Crystal & Space group & Case & measured & Functional & Remark & Result \\
\hline
monoclinic BiAlO$_{3}$ & Cm & - & - & AFQMC & - & cohesive energy per atom 5.197 eV per atom \\
monoclinic KNaSb$_{2}$O$_{4}$ & C2 & - & - & PBE0 & - & theoretical bandgap energy 3.70 eV \\
tetragonal ZrTiPd$_{2}$Cu$_{2}$Al$_{2}$ & P$\bar{4}$m2 & - & - & PBEsol & - & average DOS within approximately ±0.2 eV of the Fermi level 0.464 states/eV per atom; modulus of rigidity (Hill average) 42.49 GPa; aggregate Young's modulus Y (VRH) 116.9 GPa; second-order elastic constant C$_{11}$ 237.9 GPa; second-order elastic constant C$_{12}$ 85.92 GPa; second-order elastic constant C$_{13}$ 146.3 GPa \\
orthorhombic ZnCd$_{4}$SeTe$_{4}$ & Imm2 & - & - & PET-OMat-S (machine-learned potential) & - & modulus of rigidity (Hill average) 15.00 GPa; aggregate Young's modulus Y (VRH) 39.68 GPa; isotropic Poisson ratio (VRH) 0.323; polycrystalline longitudinal sound velocity 3.239 km/s; isotropic aggregate V$_{S}$ 1.657 km/s; θ$_{D}$ from elastic constants 171.3 K \\
CaCdF4 & Pmmn & 2 + 2 superlattice & - & PET-MAD-S 1.6 (machine-learned potential) & - & V/N 13.2 Å3/atom \\
AlInO2 & I4mm & +1% uniaxial strain along [110] & - & r²SCAN & - & lowest zone-center optical phonon frequency (negative if imaginary) 204.9 cm-1; orientationally averaged electronic relative permittivity ε$_{r}$,∞ 4.446; zero-frequency electronic refractive index (directional average) 2.109 \\
monoclinic ZrAu$_{2}$CuZn$_{2}$ & C2/m & - & - & HSEsol & - & average DOS within approximately ±0.4 eV of the Fermi level 0.435 states/eV per atom \\
tetragonal Cs$_{2}$AgCl$_{7}$ & I4/mmm & - & - & r²SCAN & - & V/N 31.2 Å3/atom \\
monoclinic IrSnTe & P2$_{1}$/c & on the lattice of IrSnSe & - & r²SCAN & - & theoretical minimum direct band gap 0.832 eV \\
titanite-type CaGe2O5 & C2/c & - & - & r²SCAN & - & formation energy -2.28 eV per atom \\
cubic Pd$_{3}$In & Pm$\bar{3}$m & +2% uniaxial strain along [001] & - & r²SCAN & - & average DOS within approximately ±0.2 eV of the Fermi level 0.722 states/eV per atom; average band velocity magnitude at E$_{F}$ 3.928 10⁵ m/s; E$_{strained}$ − E$_{unstrained}$ 0.864 meV atom⁻¹; uniaxial stress (tension positive) 1.047 GPa \\
DyRu2P2 & I4/mmm & - & - & HSE06 & - & V/N 15.3 Å3/atom \\
cubic AgNi$_{4}$Sn & F$\bar{4}$3m & - & - & PBEsol & without LO-TO splitting & maximum zone-center phonon frequency (no LO-TO splitting) 360 cm-1 \\
tetragonal Cu$_{2}$VS$_{4}$ & P$\bar{4}$2m & +0.8% biaxial strain in the (001) plane & - & LDA & - & average DOS within approximately ±0.2 eV of the Fermi level 0.721 states/eV per atom; E$_{strained}$ − E$_{unstrained}$ 0.982 meV atom⁻¹; average in-plane normal stress (+ tensile, − compressive) 0.900 GPa \\
FrBiBr6 & R-3 & - & - & PET-MAD-S 1.6 (machine-learned potential) & without LO-TO splitting & maximum zone-center phonon frequency (no LO-TO splitting) 153 cm-1 \\
orthorhombic Ta$_{6}$NiPt$_{3}$ & Amm2 & +0.75% biaxial strain in the (100) plane & - & r²SCAN & - & lowest zone-center optical phonon frequency (negative if imaginary) 22.27 cm-1 \\
TiMoNiAl & F-43m & - & - & PET-OMat-S (machine-learned potential) & - & modulus of rigidity (Hill average) 51.28 GPa; aggregate Young's modulus Y (VRH) 138.6 GPa; second-order elastic constant C$_{11}$ 208.8 GPa; second-order elastic constant C$_{12}$ 127.9 GPa; second-order elastic constant C$_{44}$ 60.12 GPa; isotropic Poisson ratio (VRH) 0.351 \\
cubic RhAu$_{3}$ & Pm$\bar{3}$m & - & - & LDA & - & bulk modulus K 214 GPa \\
rhombohedral PdAu & R$\bar{3}$m & - & - & r²SCAN & - & resistivity–mean free path product in the basal plane 8.271 10⁻¹⁶ Ω m²; c-axis resistivity scaling figure of merit (ρ$_{0λ}$) 13.99 10⁻¹⁶ Ω m² \\
Al4P2AsSb & Amm2 & +1.5% biaxial strain in the (001) plane, other dimensions held & - & HSE12 & - & theoretical minimum direct band gap 1.532 eV \\
cubic Ni$_{2}$AlSi & Fm$\bar{3}$m & on the lattice of Ru2AlSi & - & TM & - & average DOS within approximately ±0.2 eV of the Fermi level 0.349 states/eV per atom; average band velocity magnitude at E$_{F}$ 7.117 10⁵ m/s; maximum site-projected spin moment 0.000 Bohr magnetons \\
monoclinic La$_{4}$Ga$_{2}$Sn$_{3}$Ge$_{3}$ & C2 & - & - & LDA & - & average DOS within approximately ±0.4 eV of the Fermi level 0.497 states/eV per atom \\
cubic BeZn$_{3}$S$_{4}$ & P$\bar{4}$3m & - & - & PET-OMat-S (machine-learned potential) & - & bulk modulus K 74 GPa \\
RbKPdC2 & P3m1 & - & - & MACE-MPA-0 (machine-learned potential) & - & formation energy -0.04 eV per atom \\
Li2O & P42/mnm & - & Li2O (fluorite type, Fm-3m): formation enthalpy = -142.4 kcal/mol (298 K) & MACE-MPA-0 (machine-learned potential) & - & formation energy -1.86 eV per atom \\
hexagonal Hf$_{5}$In & P$\bar{6}$2m & - & - & PBEsol & - & second-order elastic constant C$_{33}$ 202.2 GPa; second-order elastic constant C$_{44}$ 57.16 GPa; directionally averaged bare plasma frequency 2.863 eV; intraband plasma energy for polarisation parallel to the basal plane 2.785 eV; Drude ħω_p (c-axis component) 3.012 eV; bulk resistivity × MFP, directional mean 20.07 10⁻¹⁶ Ω m² \\
rhombohedral PdNiSn$_{4}$ & R$\bar{3}$m & - & - & LDA & doubtful: it includes the strain energy of another functional's geometry & formation energy -0.32 eV per atom \\
ilmenite-type ZnGeO$_{3}$ & - & - & - & DD-r²SCANH & - & theoretical minimum direct band gap 5.845 eV \\
stannite-type Cu$_{2}$CdSnTe$_{4}$ & - & - & - & LC-ωPBE & doubtful & theoretical minimum direct band gap 4.786 eV \\
Ta3Mn3Ir3Al2Tl & Imm2 & - & - & r²SCAN & - & lowest zone-center optical phonon frequency (negative if imaginary) 92.93 cm-1 \\
cubic MnCo$_{2}$ & Fd$\bar{3}$m & - & - & HSE06 & - & formation energy -0.14 eV per atom \\
tetragonal Fe$_{2}$CoPtNi$_{2}$ & P4mm & -1.6% biaxial strain in the (110) plane & - & PET-OMat-S (machine-learned potential) & - & E$_{strained}$ − E$_{unstrained}$ 3.794 meV atom⁻¹; average in-plane normal stress (+ tensile, − compressive) -3.291 GPa \\